crystal; symmetry; case; theory; remark; result
orthorhombic In4Ga2P3Bi3; Pmm2, No. 25; -; r2SCAN; -; volume 29.5 Å³ per atom
rhombohedral ordered Hg0.2Mg0.8S0.2Te0.8; R3m, No. 160; -; PET-MAD-S 1.6 (machine-learned potential); -; "shear modulus (Hill average) 13.56 GPa; Young's modulus (Hill average) 36.45 GPa; elastic constant C11 60.33 GPa; elastic constant C12 28.49 GPa; elastic constant C13 25.96 GPa; elastic constant C33 69.61 GPa"
SnPbGe3Si3; Pm; +1.6% biaxial strain in the (001) plane; PBEsol; -; "longest distance from Ge to its first shell of neighbours 2.685 Å; strain normal to the (001) plane -0.994 %"
trigonal magnesium cadmium zinc oxide Mg2CdZn3O6; P3m1, No. 156; -; HSE06; -; calculated smallest direct gap 3.000 eV
cubic titanium nickel silicide TiNi2Si; Fm-3m, No. 225; -; MACE-MPA-0 (machine-learned potential); without LO-TO splitting; top optical phonon 296 cm⁻¹
L21 MnCo2Sn; -; -3% biaxial strain in the (001) plane; PET-OMat-S (machine-learned potential); without LO-TO splitting; top optical phonon 254 cm⁻¹
tetragonal MgAg2SiS4; I-42m, No. 121; at 1 GPa; LDA; without LO-TO splitting; top optical phonon 509 cm⁻¹
orthorhombic intermetallic RuRh3; Pmmm, No. 47; -; r2SCAN; -; "density of states within about 0.2 eV of the Fermi level 1.081 states/eV per atom; mean Fermi velocity 4.749 10⁵ m/s; Drude plasma energy (mean over directions) 8.407 eV; resistivity times mean free path, ρλ (mean over directions) 4.321 10⁻¹⁶ Ω m²"
orthorhombic ordered Ge0.75Si0.25; Pmma, No. 51; -3% biaxial strain in the (010) plane; HSE06; doubtful; calculated band gap 0.43 eV
cubic intermetallic Rh4Sn3Pb5; P-43m, No. 215; +1.2% uniaxial strain along [110]; HSE06; -; volume 22.8 Å³ per atom
tetragonal SrRh2B2N; I4/mmm, No. 139; at 2.5 GPa; r2SCAN; -; lowest optical phonon at the zone centre (negative if imaginary) 129.9 cm⁻¹
triclinic VS2IBr; P-1, No. 2; -; HSE06+D3; -; volume 25.1 Å³ per atom
tetragonal CdSiAs2 (cadmium silicon arsenide); I-42d, No. 122; on the lattice of ZnSiAs2; r2SCAN; -; "mean distance to the nearest neighbour 2.351 Å; mean distance from the Cd site to its 4 nearest neighbours 2.539 Å"
tetragonal intermetallic AgCu2Al4; I4/mmm, No. 139; -; MS1; -; density of states within about 0.2 eV of the Fermi level 0.299 states/eV per atom
tetragonal intermetallic K2CaCdBi2; P-4m2, No. 115; -; SCAN+rVV10; -; volume 35.3 Å³ per atom
orthorhombic zirconium selenide ZrSe5; Cmcm, No. 63; -2.4% uniaxial strain along [001], other dimensions held; PET-OMAD-S+D3(BJ) (machine-learned potential); without LO-TO splitting; top optical phonon 301 cm⁻¹